Simulation summary

According to r2SCAN, vanadium monoarsenide (VAs) (Cmcm, no. 63) has a formation enthalpy of -0.53 eV atom⁻¹.
At the r2SCAN level, La2ZrIr4Ge3 (P-4m2, no. 115) (remark: metallic, and in good metals electrons carry most of the heat) shows a bulk-to-shear modulus ratio of 2.78, a longitudinal sound velocity vL of 4.45 km s⁻¹, a transverse sound velocity of 2.19 km s⁻¹, an average speed of sound of 2.46 km s⁻¹, a ΘD of 273 K and a glass limit of κ_lat of 0.68 W/(m·K).
At the r2SCAN level, Sc2Pd9Te (P4/mmm, no. 123) shows a density of states at the Fermi level with spin-orbit coupling of 0.52 per eV per atom.
At the r2SCAN level, Sc8AgTe3 (Pm, no. 6) shows an average volume of scandium atoms by Bader partitioning of 17.0 Å^3, an average volume of silver atoms by Bader partitioning of 36.5 Å^3 and an average volume of tellurium atoms by Bader partitioning of 37.0 Å^3.
According to r2SCAN shifted to the HSE06 gap, BT2 (BaTi2O5) (C2, no. 5) has a lowest photon energy with direct absorption coefficient α_dir ≥ 1 μm⁻¹ of 4.44 eV, a calculated E_onset − Eg of 0.76 eV, a lowest photon energy with direct absorption coefficient α_dir ≥ 10 μm⁻¹ of 4.82 eV, a direct absorption coefficient at 589 nm of 0.00 per μm and a limiting efficiency of a 0.5-micrometre-thick solar cell based on the direct absorption spectrum of 0.0 %.
At the r2SCAN level, Ag9ZnIn2 (P4/mmm, no. 123) shows a resistivity–mean free path product along the worst axis of 12.9 ×10⁻¹⁶ Ω m².
According to r2SCAN+rVV10, C10H5ClO3 (P-1) has a single-crystal elastic constant C11 of 34.9 GPa, a single-crystal elastic constant C12 of 7.0 GPa, a single-crystal elastic constant C13 of 8.6 GPa, a single-crystal elastic constant C22 of 19.7 GPa, a single-crystal elastic constant C23 of 7.3 GPa and a single-crystal elastic constant C33 of 37.0 GPa.
According to r2SCAN, Hf2NbRh (P4/mmm, no. 123) has an absorption cross section per unit volume of a small sphere in water from 400 to 700 nm of 15 μm²/μm³ and an absorption cross section per unit volume of a small sphere in water from 700 to 1350 nm of 3.9 μm²/μm³.